DFT-PBEsol gives the band of the up-and-down vibration of H bonded to three Rh (one mode per cell) at the reacting site before the step Et* + H* → C2H6 (earlier: C2H6 dissociates at a bond to H) on pristine Rh(111) (1.0 nm² cell) (remark: such values missed their lab check in r2SCAN+rVV10) a harmonic wavenumber of 1137 cm-1. rev-vdW-DF2 predicts that the band of the skeletal bend at Si bonded to C, two O and Si (the 2nd highest in wavenumber of 3 such; one mode per cell) at the reacting site after the step Si-H* + SiPh(OMe)3 → Si-SiPh(OMe)2* + MeOH on Si(100)-(2×1), with one H on each dimer atom (1.2 nm² cell) (remark: the product may have lower forms) has a harmonic wavenumber of 421 cm-1. r2SCAN+rVV10 predicts that the band of the O-H stretch of weakly hydrogen-bonded OH bonded to Si (the lower in wavenumber of 2 such; 3 modes per cell) at the reacting site before the step O-H* + Si(nPr)(OMe)3 → O-Si(nPr)(OMe)2* + MeOH on α-cristobalite SiO2(101) with a single-silanol density of 4.9 nm⁻² (1.6 nm² cell) (remark: such values missed their lab check in r2SCAN+rVV10) has a harmonic wavenumber (intensity-weighted mean) of 3696 cm-1 and a harmonic wavenumber with D in place of H of 2692 cm-1. DFT-PBEsol gives the band of the umbrella of CH3 bonded to Si (3 modes per cell) at the reacting site after the step SiMe3(NMe2) → SiMe3* + NMe2* on bare GaN(10-10) (1.0 nm² cell) (remark: the product may have lower forms) a harmonic wavenumber (intensity-weighted mean) of 1192 cm-1. DFT-PBEsol predicts that the band of the antisymmetric Cu-O stretch of O bonded to three Cu (2 modes per cell) at the reacting site after the step RuO4 → RuO3* + O* on pristine Cu(111) (0.9 nm² cell) (remark: such values missed their lab check in r2SCAN+rVV10; the product may have lower forms) has a harmonic wavenumber (intensity-weighted mean) of 425 cm-1. DFT-r2SCAN gives antisite P on the In sublattice paired with Cd on the In site in ZB InP (charge +1, Cs symmetry, local vibrational mode: the 6th highest of 9 found about its light atoms, mostly of atoms other than the defect's P, in a phonon gap) (remark: its lab check passed, but had no case like this; further local modes may be missing) a harmonic wavenumber of 253 cm-1. PBEsol at r2SCAN's lattice predicts that interstitial H in α-CaF2 (charge +1, D2h symmetry, local vibrational mode: the 2nd highest of 3, a bend or wag of H across its bonds to F and F) has a harmonic wavenumber of 1577 cm-1. HSE06 at r2SCAN's lattice gives a Se vacancy paired with N on the Se site in zinc-blende ZnSe (F-43m, No. 216) (charge +1, Cs symmetry, local vibrational mode: the 3rd highest of 4, mainly a stretch of Zn-N) (remark: the structure may be metastable in r2SCAN) a harmonic wavenumber (64-site cell, one k-point) of 513 cm-1. RPBE gives substitutional Bi paired with substitutional Al in diamond-cubic Ge (Fd-3m, No. 227) (at the measured lattice, charge 0, C3v symmetry, local vibrational mode: the 2nd highest of 2, mainly a stretch of Bi-Al) a harmonic wavenumber (64-site cell, one k-point) of 298 cm-1. RPBE at r2SCAN's lattice gives vanadium on the Si site paired with P on the Si site in 4H-SiC (4H polytype, charge +1, C1 symmetry, local vibrational mode: the only one, mostly of atoms other than the defect's P, in a phonon gap) (remark: its lab check passed, but had no case like this) a harmonic wavenumber of 677 cm-1. HSE06 at r2SCAN's lattice gives a Ga vacancy paired with Si on the Ga site in zinc-blende GaP (charge -2, Cs symmetry, local vibrational mode: the 2nd highest of 4) a harmonic wavenumber (64-site cell, one k-point) of 450 cm-1. rev-vdW-DF2 predicts that the band of the Hf-O stretch of OH bonded to two Hf (mixed with the Hf-F stretch of F bonded to Hf and W; the higher in wavenumber of 2 such; one mode per cell) at the reacting site after the step O-H* + WF6 → O-WF5* + HF on hydroxylated monoclinic HfO2(-111) with terminal and bridging OH densities of 2.3 and 2.3 nm⁻² respectively (1.3 nm² cell) (remark: such values missed their lab check in r2SCAN+rVV10; other bonds also changed, which the equation doesn't show; the product may have lower forms; less sure, as it couples to atoms that were held) has a harmonic wavenumber of 496 cm-1.